Crystal  Symmetry  Case  experimental value  Method  Result
Mo2AuC  R-3m  -  -  DFT (PBEsol)  DOS near E$_{F}$ (about ±0.2 eV) 0.634 states/eV per atom; mean Fermi speed 4.080 10⁵ m/s; VRH shear modulus G 97.85 GPa; VRH-averaged elastic modulus E 257.9 GPa; elastic stiffness constant C$_{11}$ 368.7 GPa; elastic stiffness constant C$_{12}$ 138.4 GPa
ScNi2In  Fm-3m  -  -  DFT (PBEsol)  DOS near E$_{F}$ (about ±0.2 eV) 0.604 states/eV per atom; mean Fermi speed 4.940 10⁵ m/s
Ru$_{2}$Pt$_{3}$Ag  P4/mmm  with the lattice vectors of Ru$_{2}$Ni$_{3}$Ag  -  DFT (PBEsol)  DOS near E$_{F}$ (about ±0.2 eV) 1.014 states/eV per atom
Ag$_{4}$Cd$_{2}$InGa  Cmmm  -  -  hybrid DFT (HSE06)  DOS near E$_{F}$ (about ±0.2 eV) 0.229 states/eV per atom
FeTaCSe$_{2}$  P3m1  -  -  DFT (LDA)  DOS near E$_{F}$ (about ±0.2 eV) 0.426 states/eV per atom
Mo$_{2}$Ru$_{4}$AgAl  R-3m  -  -  LAK  DOS near E$_{F}$ (about ±0.2 eV) 0.278 states/eV per atom
VTaCSe$_{2}$  P3m1  -  -  r²SCAN+rVV10  DOS near E$_{F}$ (about ±0.2 eV) 0.221 states/eV per atom
CaFe2SiP  I4mm  -  -  DFT (r2SCAN)  DOS near E$_{F}$ (about ±0.2 eV) 0.732 states/eV per atom
Cu3Au-type MnNi$_{3}$  -  -  ordered moment = 3.18 μB (for Mn, ordered alloy, average Mn moment)  HSE12s  DOS near E$_{F}$ (about ±0.2 eV) 0.487 states/eV per atom; spin polarisation near the Fermi level -71.89 %; largest local magnetic moment (spin contribution) 4.098 μB
MoPAs  Cmc21  -0.75% biaxial strain in the (001) plane  -  DFT (r2SCAN)  DOS near E$_{F}$ (about ±0.2 eV) 0.155 states/eV per atom; strain-induced change in total energy 1.920 meV atom⁻¹; mean biaxial stress (tension positive) -2.614 GPa
BaRhZn2  R3m  -  -  DFT (LDA)  DOS near E$_{F}$ (about ±0.2 eV) 0.490 states/eV per atom; mean Fermi speed 4.134 10⁵ m/s
LuAgO  P4/nmm  -  -  MS2  DOS near E$_{F}$ (about ±0.2 eV) 0.174 states/eV per atom
PdSb$_{2}$  Pnnm  -  -  HSEsol  DOS near E$_{F}$ (about ±0.2 eV) 0.308 states/eV per atom
MgHfPtZn  F-43m  +1.5% biaxial strain in the (001) plane  -  optB86b-vdW  DOS near E$_{F}$ (about ±0.2 eV) 0.464 states/eV per atom; mean Fermi speed 4.287 10⁵ m/s; strain-induced change in total energy 2.434 meV atom⁻¹; mean biaxial stress (tension positive) 1.663 GPa
NbPt$_{2}$Cu  Pmmm  with the lattice vectors of WPt$_{2}$Cu  -  DFT (PBEsol)  DOS near E$_{F}$ (about ±0.2 eV) 0.524 states/eV per atom; mean Fermi speed 5.771 10⁵ m/s
Ti$_{5}$CN$_{4}$  P-6m2  -  -  DFT (r2SCAN)  DOS near E$_{F}$ (about ±0.2 eV) 0.371 states/eV per atom; spin polarisation near the Fermi level -12.58 %; largest local magnetic moment (spin contribution) 0.610 μB
VW$_{3}$CN$_{3}$  Pmm2  -  -  r²SCAN-L  DOS near E$_{F}$ (about ±0.2 eV) 0.444 states/eV per atom
NiAg7  Fm-3m  -  -  LAK  DOS near E$_{F}$ (about ±0.2 eV) 0.301 states/eV per atom
LaCuPdIn  R3m  on the lattice of LaPtPdIn  -  DFT (LDA)  DOS near E$_{F}$ (about ±0.2 eV) 0.732 states/eV per atom; mean Fermi speed 4.372 10⁵ m/s
IrNiSi2  Pmm2  -  -  vdW-DF2  DOS near E$_{F}$ (about ±0.2 eV) 0.332 states/eV per atom; mean Fermi speed 4.992 10⁵ m/s; direction-averaged Drude plasma frequency 4.523 eV; direction-averaged ρλ 15.31 10⁻¹⁶ Ω m²
Ca3ZnAg2  P4/mmm  -  -  MS2  DOS near E$_{F}$ (about ±0.2 eV) 0.749 states/eV per atom
Ir3Ga2Al  P4/mmm  -  -  DFT (r2SCAN)  DOS near E$_{F}$ (about ±0.2 eV) 0.359 states/eV per atom
beta-MgAgSb  -  (100) plane strained biaxially by +2.25%, remaining dimensions unchanged  -  SCAN+rVV10  DOS near E$_{F}$ (about ±0.2 eV) 0.127 states/eV per atom; strain-induced change in total energy 10.24 meV atom⁻¹; mean biaxial stress (tension positive) 3.133 GPa
BaRh$_{2}$Ga  R-3m  -  -  MS-PBEl  DOS near E$_{F}$ (about ±0.2 eV) 0.686 states/eV per atom; mean Fermi speed 3.768 10⁵ m/s